Calculations on a (11-20)-oriented surface of CoVSi (R-3m, no. 166) (7.5 Å film) with SevenNet-0 (machine-learned potential) yield a γ_surf of 1.91 J m⁻².

With PET-OMAD-S (machine-learned potential), we obtain for a (111)-oriented surface of Rh6Ca2B (Fm-3m, no. 225) (14.0 Å film) a γ_surf of 1.53 J m⁻².

With LDA+U, we obtain for a (110)-oriented surface of TiScO (P4/nmm, no. 129) (8.9 Å film) (remark: doubtful: it includes the strain energy of another functional's geometry) a γ_surf of 1.65 J m⁻².

With PBEsol, we obtain for a (100)-oriented surface of Ag2H2F5 (Immm, no. 71) (7.1 Å film) a γ_surf of 0.32 J m⁻².

Calculations on a (100)-oriented surface of MoHfO4 (Cmmm, no. 65) (6.7 Å film) with r²SCAN yield a γ_surf of 1.04 J m⁻².

With PBEsol, we obtain for the (100) surface of NaAlSi (P4/nmm) (8.2 Å film) a γ_surf of 0.70 J m⁻².

With PBEsol, we obtain for a (110)-oriented surface of ZnRh2Mo (P4/mmm, no. 123) (3.9 Å film) a γ_surf of 2.58 J m⁻².

Calculations on a (010)-oriented surface of MnIn2TeO8 (Cmmm, no. 65) (10.4 Å film) with r2SCAN+rVV10 yield a γ_surf of 0.83 J m⁻².

With PBEsol, we obtain for a (11-20)-oriented surface of Ga2SrSi2 (P-3m1, no. 164) (8.4 Å film) a γ_surf of 0.73 J m⁻².

With HSE06, we obtain for a (010)-oriented surface of Zn2Au2Pd5 (C2/m, no. 12) (7.9 Å film) (remark: doubtful: it includes the strain energy of another functional's geometry) a γ_surf of 1.30 J m⁻².

Calculations on a (11-20)-oriented surface of germanium carbide (P-6m2, no. 187) (8.0 Å film) with vdW-DF2 (remark: doubtful: it includes the strain energy of another functional's geometry) yield a γ_surf of 1.60 J m⁻².

Calculations on a (111)-oriented surface of Sn2Sc6N (Fm-3m, no. 225) (5.1 Å film) with LDA (remark: doubtful: it includes the strain energy of another functional's geometry) yield a γ_surf of 1.37 J m⁻².

With PBEsol, we obtain for a (101)-oriented surface of Zn4PdPt5 (P4/mmm, no. 123) (11.1 Å film) a γ_surf of 1.99 J m⁻².

With LDA, we obtain for the (100) surface of TiNi2Al5 (I4/mmm) (3.9 Å film) (remark: doubtful: it includes the strain energy of another functional's geometry) a γ_surf of 2.09 J m⁻².

With PET-OMat-S (machine-learned potential), we obtain for a (110)-oriented surface of Pt2NbMg (P4/mmm, no. 123) (4.0 Å film) a γ_surf of 1.79 J m⁻².

With PBEsol, we obtain for a (001)-oriented surface of Al6Ga2Co (Immm, no. 71) (12.4 Å film) a γ_surf of 1.00 J m⁻².